Calculated properties

Within HSE06 at r2SCAN's lattice, Al on In's site next to W on In's site in bixbyite In2O3 (Ia-3) (charge +3, C1 symmetry) is found to have a bond length Al-O (the shortest at the defect) of 1.825 Å.